Computed values

LAK gives Ti2GeO6 (C2, monoclinic) (remark: doubtful) a hole mass (harmonic mean over directions) of 3.857 m_e. r2SCAN gives NaLiGe2Ta2O10 (C2) a hole mass (harmonic mean over directions) of 4.517 m_e. rev-vdW-DF2 predicts that NbMo2ReS8 (Pm) has a hole mass (harmonic mean over directions) of 0.804 m_e. PBEsol predicts that YLuAl2O6 (R32) has a hole mass (harmonic mean over directions) of 0.876 m_e and a highest zone-centre vibration of the computed cell of 768.0 cm⁻¹. LDA gives GeBi2Se4 (R3m, rhombohedral) a hole mass (harmonic mean over directions) of 0.481 m_e. r2SCAN predicts that MgZnSi2O6 (R3, rhombohedral) (remark: doubtful) has a hole mass (harmonic mean over directions) of 2.133 m_e. PBEsol predicts that NaLiTaNbO6 (R3, rhombohedral) (remark: doubtful) has a hole mass (harmonic mean over directions) of 2.265 m_e. PBE+D3(BJ) predicts that a sheet of Hf2SnS6 (C2/m) (2 layers) has a hole mass (harmonic mean over directions) of 0.438 m_e. PBE+D3(BJ) gives a nanosheet of W2Se3Te (C2/m, monoclinic) (2 ML) a hole mass (harmonic mean over directions) of 0.451 m_e. r²SCAN+D3(BJ) predicts that HfTiS4 (P2/m, monoclinic) has a hole mass (harmonic mean over directions) of 0.640 m_e. r2SCAN predicts that a nanosheet of WMoO6 (Pmn21, orthorhombic) (layer number N = 1) has a hole mass (harmonic mean over directions) of 1.157 m_e. LDA predicts that As4S2Se2BrCl3 (Pm, monoclinic) (remark: doubtful) has a hole mass (harmonic mean over directions) of 1.099 m_e. r²SCAN+D3(BJ) gives InGaSeTe (R3m, rhombohedral) a hole mass (harmonic mean over directions) of 0.237 m_e. PBEsol gives ZnGeO2 (Pm, monoclinic) (remark: doubtful) a hole mass (harmonic mean over directions) of 3.030 m_e. LDA predicts that AlIn2GaTeSe3 (Cm, monoclinic) has a hole mass (harmonic mean over directions) of 0.160 m_e. r2SCAN gives Al2B2P3N (P-6m2, hexagonal) a hole mass (harmonic mean over directions) of 1.002 m_e. mBJ predicts that BeZnGe2As2P2 (C2, monoclinic) has a hole mass (harmonic mean over directions) of 0.255 m_e. vdW-DF-cx predicts that a nanosheet of beta-ZrNCl (layer number N = 1) has a hole mass (harmonic mean over directions) of 2.629 m_e. LDA gives CsKCd2Cl6 (Fm-3m, cubic) (remark: doubtful) a hole mass (harmonic mean over directions) of 0.536 m_e. PBE+D3(BJ) gives InGa2AlO6 (R3) (remark: doubtful) a hole mass (harmonic mean over directions) of 1.490 m_e. PBE+D3(BJ) gives WMoTeSSe2 (Pm, monoclinic) a hole mass (harmonic mean over directions) of 1.012 m_e and an energy of mixing from WMoS2Se2 and WMoTe2Se2 in the Pm structure of 8.454 meV/atom. PBE gives WMoO4 (Cm, monoclinic) a hole mass (harmonic mean over directions) of 0.479 m_e. rSCAN predicts that In2BiGaO6 (R3) has a hole mass (harmonic mean over directions) of 2.117 m_e. r2SCAN predicts that a sheet of PtS2 (P-3m1) (1 layer) (remark: doubtful) has a hole mass (harmonic mean over directions) of 0.784 m_e. PBEsol gives Al4AsP3O16 (I-4, tetragonal) (remark: doubtful) a hole mass (harmonic mean over directions) of 5.334 m_e. PBEsol predicts that Pb4S2SeTe (C2/m, monoclinic) (remark: doubtful) has a hole mass (harmonic mean over directions) of 0.105 m_e. r²SCAN+D3(BJ) gives BiSbI6 (R3, rhombohedral) a hole mass (harmonic mean over directions) of 1.386 m_e. vdW-DF-C09 gives GaAl5PSb3As2 (Pm, monoclinic) a hole mass (harmonic mean over directions) of 0.161 m_e. r2SCAN predicts that Cd6TeS3Se2 (Cm, monoclinic) (remark: doubtful) has a hole mass (harmonic mean over directions) of 0.380 m_e. PBE+D3(BJ) gives a nanosheet of PbO (Pmn21, orthorhombic) (3 ML) (remark: doubtful) a hole mass (harmonic mean over directions) of 2.534 m_e. LDA gives SbAsTa2O8 (P1, triclinic) a hole mass (harmonic mean over directions) of 1.116 m_e. PBEsol gives tetragonal SrSnO3 (I4/mcm, tetragonal) (remark: doubtful) a hole mass (harmonic mean over directions) of 1.910 m_e.